HfBi12O20 (I23) / MACE-MPA-0 (machine-learned potential) / lowest ω_opt(Γ) (< 0 if imaginary): 30.56 cm^-1
VZrS3Se (Pm), +0.75% uniaxial strain along [010] / rVV10 / magnetic moment per atom: 0.17 Bohr magnetons per atom
CrCsTe2 (R3m), at 0.5 GPa / PBEsol / maximum spin magnetic moment on a single atom: 3.064 μB / spin-orbit-induced magnetic anisotropy energy (positive for an easy axis): 0.067 meV atom⁻¹ / K_u: 0.350 MJ/m³ / local orbital moment on the most magnetic species: 0.037 μB
Cu3W (Pmmn), on the lattice of TiCu3 / PBEsol / reflectance (589 nm): 55.12 % / refractive index at 589 nm: 3.762 / extinction coefficient k at 589 nm: 3.295 / refractive index at 193 nm: 1.361 / extinction coefficient k at 193 nm: 1.845
BeMg3S2Se2 (R3m), -2.25% biaxial strain in the (10-10) plane / M05 / calculated energy gap: 4.92 eV
Ta3N5 (Cmcm), +1% biaxial strain in the (100) plane / TASK / calculated energy gap: 2.05 eV
C6H6N4O2 (P-1), -3% biaxial strain in the (001) plane / rVV10 / calculated energy gap: 2.24 eV
FeIr4In3 (P4/mmm), -1.2% biaxial strain in the (001) plane / MACE-MPA-0 (machine-learned potential) / E_strained − E_unstrained: 1.056 meV atom⁻¹ / mean in-plane stress (negative in compression): -0.956 GPa
MoCoY2O6 (R-3) / r²SCAN-L (remark: not the ground state; doubtful: it includes the strain energy of another functional's geometry) / heat of formation: -2.59 eV atom⁻¹
Zn6Se5Te (P-3m1) / TASK / calculated energy gap: 0.00 eV
SO2 (Aea2) / GW (G₀W₀@r²SCAN) / calculated energy gap: 7.03 eV
Be4NaAs3 (P4/mmm) / AM05 (remark: without LO-TO splitting) / highest Γ-point phonon frequency: 560 cm^-1
Bi2CuAuO2Se2 (P-4m2) / sX-LDA / calculated direct band gap: 1.123 eV
NbZr4N5 (R-3m) / PET-OMat-S (machine-learned potential) / heat of formation: -1.64 eV atom⁻¹
Mg3BeS4 (P-43m) / PBEsol / ν_H: 0.336 / polycrystalline longitudinal elastic wave velocity v_l: 6.760 km/s / transverse sound velocity v_t of the polycrystalline aggregate: 3.358 km/s / Debye temperature derived from elastic moduli: 412.0 K
SnGe2O6 (P-31m) / MACE-MPA-0 (machine-learned potential) / Hill shear modulus: 110.1 GPa / VRH-averaged elastic modulus E: 277.1 GPa / elastic modulus C11: 363.0 GPa / elastic modulus C12: 134.1 GPa / elastic modulus C13: 116.4 GPa / elastic modulus C33: 277.2 GPa
AuLaTe2 (Pnnm) / DD-RSH-CAM / calculated direct band gap: 2.273 eV
PdWNb6 (I4/mmm) / PBEsol / elastic modulus C33: 300.5 GPa / elastic modulus C44: 66.53 GPa / ν_H: 0.353 / polycrystalline longitudinal elastic wave velocity v_l: 5.336 km/s / transverse sound velocity v_t of the polycrystalline aggregate: 2.545 km/s / Debye temperature derived from elastic moduli: 331.8 K
CuY3Se6 (P-1), +2% uniaxial strain along [001] / HISS (remark: doubtful) / calculated energy gap: 0.38 eV
Pt5Lu (P6/mmm) / r2SCAN / calculated energy gap: 0.00 eV
monoclinic TaInO4, -2% uniaxial strain along [100] / vdW-DF2 (remark: doubtful) / harmonic mean of the directional hole effective masses: 2.173 m0
ZrK2F4Br2 (I4/mmm) / PBEsol (remark: doubtful) / harmonic mean of the directional hole effective masses: 0.815 m0
WCo7 (Fm-3m), +2% biaxial strain in the (001) plane, other dimensions held / LDA / magnetic moment per atom: 0.91 Bohr magnetons per atom
Al4GaN2P3 (I-4m2) / PBE0 / calculated direct band gap: 1.266 eV